{"formula": "ordered ZnSe0.5S0.5", "sg": "No. 115", "xc": "PBEsol", "highest zone-centre vibration of the computed cell [cm⁻¹]": 301.4, "energy of mixing from ZnSe and ZnS in the F-43m structure [meV/atom]": 9.887}
{"formula": "Al2BN3", "case": "sheet", "xc": "PBEsol", "highest zone-centre vibration of the computed cell [cm⁻¹]": 1152}
{"formula": "ordered Sn0.25Ge0.25Si0.5O2", "sg": "No. 5", "xc": "SevenNet-l3i5+D3(BJ) (machine-learned potential)", "highest zone-centre vibration of the computed cell [cm⁻¹]": 1149}
{"formula": "ordered Rb0.75Na0.25LiO", "sg": "No. 6", "xc": "PBEsol", "highest zone-centre vibration of the computed cell [cm⁻¹]": 713.6}
{"formula": "ordered ZnTe0.5Se0.5", "sg": "No. 115", "xc": "r2SCAN", "highest zone-centre vibration of the computed cell [cm⁻¹]": 198.2}
{"formula": "Cs3Sn2PbBr9", "sg": "No. 164", "xc": "MACE-MPA-0 (machine-learned potential)", "highest zone-centre vibration of the computed cell [cm⁻¹]": 175.6, "energy of mixing from CsPbBr3 and CsSnBr3 in the Pm-3m structure [meV/atom]": 2.194}
{"formula": "Tl3AsSe2S", "sg": "Cm", "xc": "r2SCAN", "highest zone-centre vibration of the computed cell [cm⁻¹]": 342.1, "energy of mixing from Tl3AsS3 and Tl3AsSe3 in the R3m structure [meV/atom]": 1.913}
{"formula": "Zr3Te2S", "sg": "No. 155", "xc": "PBE", "highest zone-centre vibration of the computed cell [cm⁻¹]": 245.8, "energy of mixing from ZrTe and ZrS in the P-6m2 structure [meV/atom]": 113.0}
{"formula": "ordered BeSe0.5S0.5", "sg": "No. 115", "xc": "LAK", "highest zone-centre vibration of the computed cell [cm⁻¹]": 653.6, "energy of mixing from BeSe and BeS in the F-43m structure [meV/atom]": 18.39}
{"formula": "strontium hydride (SrH2)", "sg": "No. 225", "xc": "PET-MAD-S 1.6 (machine-learned potential)", "highest zone-centre vibration of the computed cell [cm⁻¹]": 1085}
{"formula": "Cs3OCl", "sg": "No. 194", "xc": "SevenNet-l3i5 (machine-learned potential)", "highest zone-centre vibration of the computed cell [cm⁻¹]": 260.3}
{"formula": "lithium sodium carbonate (NaLiCO3)", "sg": "No. 12", "xc": "PBE", "highest zone-centre vibration of the computed cell [cm⁻¹]": 1423}